DFT-PBE gives GeS6Sr2Zr [P-3m1] a density of 3.704 g/cm³, a mean distance to the nearest neighbour of 2.577 Å, a lattice constant a of 6.770 Å, a lattice constant c of 6.001 Å and a mean distance from the Ge site to its 6 nearest neighbours of 2.425 Å.

PBE+D3(BJ) gives AsB2N [Pmm2] a density of 3.635 g/cm³, a mean distance to the nearest neighbour of 1.582 Å, a lattice constant a of 2.910 Å, a lattice constant b of 6.681 Å, a lattice constant c of 5.195 Å and a mean distance from the As site to its 3 nearest neighbours of 1.901 Å.

DFT-PBEsol gives Sc3Y2N5 [C2/m] a density of 5.104 g/cm³, a mean distance to the nearest neighbour of 2.266 Å, a lattice constant a of 10.88 Å, a lattice constant b of 3.271 Å, a lattice constant c of 8.029 Å and a β of the conventional cell of 119.4 °.

DFT-PBEsol predicts that Ge2O6SiZr [Pmm2] has a density of 4.932 g/cm³, a mean distance to the nearest neighbour of 1.858 Å, a lattice constant a of 3.808 Å, a lattice constant b of 7.161 Å, a lattice constant c of 4.453 Å and a mean distance from the Si site to its 5 nearest neighbours of 1.784 Å.

DFT-PBE gives Pb3HgS4 [R-3m] a density of 7.699 g/cm³, a mean distance to the nearest neighbour of 2.931 Å, a lattice constant a of 4.187 Å, a lattice constant c of 40.51 Å and a mean distance from the S site to its 6 nearest neighbours of 2.950 Å.

DFT-PBEsol gives Al6CoCu4Ir [P2/m] a density of 6.824 g/cm³, a mean distance to the nearest neighbour of 2.476 Å, a lattice constant a of 4.907 Å, a lattice constant b of 4.698 Å, a lattice constant c of 7.046 Å and a β of the conventional cell of 91.56 °.

PBE+D3(BJ) predicts that GeSSe [P3m1] has a density of 4.888 g/cm³, a mean distance to the nearest neighbour of 2.480 Å, a lattice constant a of 3.507 Å, a lattice constant c of 5.857 Å and a mean distance from the Ge site to its 6 nearest neighbours of 2.495 Å. In experiments on GeSSe (β), the density is 3.6 g/cm³ (phase obtained by shock compression).

DFT-PBE gives B2Fe2NiRu [Fmm2] a density of 8.392 g/cm³, a mean distance to the nearest neighbour of 2.190 Å, a lattice constant a of 4.345 Å, a lattice constant b of 7.216 Å, a lattice constant c of 7.399 Å and a mean distance from the Ru site to its 15 nearest neighbours of 2.551 Å.

DFT-PBE predicts that Ga4SbN3 [P-43m] has a density of 5.901 g/cm³, a mean distance to the nearest neighbour of 2.131 Å, a lattice constant a of 4.994 Å and a mean distance from the Sb site to its 4 nearest neighbours of 2.443 Å.

DFT-PBE gives GaInSe3 [P6_3/mmc] a density of 5.403 g/cm³, a mean distance to the nearest neighbour of 2.630 Å, a lattice constant a of 4.255 Å, a lattice constant c of 16.52 Å and a mean distance from the Se site to its first shell of neighbours of 2.712 Å.

DFT-PBEsol gives CdMgO4Sn2 [P3m1] a density of 5.610 g/cm³, a mean distance to the nearest neighbour of 2.145 Å, a lattice constant a of 3.435 Å, a lattice constant c of 12.69 Å and a mean distance from the Sn site to its 4 nearest neighbours of 2.322 Å.

DFT-PBEsol gives Co4Ru5V [P4/mmm] a density of 10.74 g/cm³, a mean distance to the nearest neighbour of 2.497 Å, a lattice constant a of 2.990 Å, a lattice constant c of 13.70 Å and a mean distance from the Ru site to its first shell of neighbours of 2.613 Å.

DFT-PBE gives KLaO6Sn2 [P4/mmm] a density of 6.118 g/cm³, a mean distance to the nearest neighbour of 2.211 Å, a lattice constant a of 4.098 Å, a lattice constant c of 8.267 Å and a mean distance from the Sn site to its 6 nearest neighbours of 2.071 Å.

PBE+D3(BJ) gives Hf2SSe3 [P3m1] a density of 7.367 g/cm³, a mean distance to the nearest neighbour of 2.622 Å, a lattice constant a of 3.684 Å, a lattice constant c of 24.01 Å and a mean distance from the Hf site to its 6 nearest neighbours of 2.634 Å.

DFT-PBE predicts that GeO8Sn3 [I-42m] has a density of 6.810 g/cm³, a mean distance to the nearest neighbour of 1.955 Å, a lattice constant a of 5.005 Å, a lattice constant c of 10.84 Å and a mean distance from the Sn site to its first shell of neighbours of 2.132 Å.

DFT-PBE predicts that ZnTiNSb [P3m1] has a density of 5.820 g/cm³, a mean distance to the nearest neighbour of 2.104 Å, a lattice constant a of 3.320 Å, a lattice constant c of 7.444 Å and a mean distance from the Zn site to its 8 nearest neighbours of 2.650 Å.

DFT-PBE gives CuRb5Se3 [P-62m] a density of 3.244 g/cm³, a mean distance to the nearest neighbour of 3.003 Å, a lattice constant a of 9.105 Å, a lattice constant c of 5.189 Å and a mean distance from the Cu site to its 3 nearest neighbours of 2.447 Å.

DFT-PBEsol gives Ba3Mn2Se8 [R-3m] a density of 5.384 g/cm³, a mean distance to the nearest neighbour of 2.448 Å, a lattice constant a of 6.714 Å, a lattice constant c of 27.34 Å and a mean distance from the Se site to its first shell of neighbours of 2.215 Å.

DFT-PBE predicts that SeTe2Zn3 [Imm2] has a density of 5.347 g/cm³, a mean distance to the nearest neighbour of 2.554 Å, a lattice constant a of 4.274 Å, a lattice constant b of 12.80 Å, a lattice constant c of 6.019 Å and a mean distance from the Zn site to its 4 nearest neighbours of 2.614 Å.

DFT-PBE predicts that BaSi2 [I4/mmm] has a density of 4.445 g/cm³, a mean distance to the nearest neighbour of 2.868 Å, a lattice constant a of 3.523 Å, a lattice constant c of 11.65 Å and a shortest distance from Ba to another atom of 3.338 Å. In the lab, BaSi2 (orthorhombic BaSi2 type, Pnma) shows a density of 3.54 g/cm³.

DFT-PBE predicts that spinel Cr2MnS4 (remark: not the ground state) has a density of 3.680 g/cm³, a mean distance to the nearest neighbour of 2.394 Å, a lattice constant a of 10.12 Å and a mean distance from the Mn site to its 4 nearest neighbours of 2.382 Å. As measured, it has a = 10.07 Å (spinel).

DFT-PBEsol predicts that beta-GaN (-2.4% biaxial strain in the (110) plane) has a density of 6.328 g/cm³, a mean distance to the nearest neighbour of 1.918 Å, a shortest distance from Ga to its first shell of neighbours of 1.918 Å, a longest distance from Ga to its first shell of neighbours of 1.935 Å and a strain normal to the (110) plane of 1.491 %. Experimentally, unstrained GaN (zincblende, F-43m) has a density of 6.095 g/cm³.

DFT-PBE gives Bi2LaO6Ru [R3] a density of 8.086 g/cm³, a mean distance to the nearest neighbour of 2.169 Å, a lattice constant a of 5.945 Å, a lattice constant c of 15.18 Å and a mean distance from the Ru site to its 6 nearest neighbours of 2.090 Å.

rev-vdW-DF2 predicts that PdReS4 [P2/m] has a density of 6.593 g/cm³, a mean distance to the nearest neighbour of 2.384 Å, a lattice constant a of 5.111 Å, a lattice constant b of 3.286 Å, a lattice constant c of 6.322 Å and a β of the conventional cell of 93.47 °.